formula  system  method  remark  FK-model width of a shear domain boundary [nm]
bilayer of WSSe (S-W-Se from the bottom) on WSSe (Se-W-S from the bottom) sliding from AbA BcB to AbA CaC stacking  at 8 GPa vertical pressure, sites listed from the bottom up, capitals for anions  DFT (LDA)  the same calculation in r2SCAN+rVV10 missed its lab check  2.02